An O atom (bonded to 3 Ga; 3.43 Å from the defect) at an O vacancy (charge +2; the missing O was bonded to 3 Ga; nearest metals Ga at 1.8 Å, Ga at 2.5 Å, Ga at 2.5 Å, Ga at 2.5 Å and Ga at 3.1 Å) in a-Ga2O3 was studied in DFT (r2SCAN) (remark: not checked against measurements; a learned potential made the glass; includes a lasting rearrangement of the glass; without the cell's charged background, about 0.2 eV higher per unit of positive charge; with the core hole its sign may differ), where its initial-state O 1s core-level binding energy shift relative to the O average in the defect-free film equals 0.36 eV and its ΔEB(O 1s, initial state) with respect to the same site in the defect-free cell equals 0.14 eV.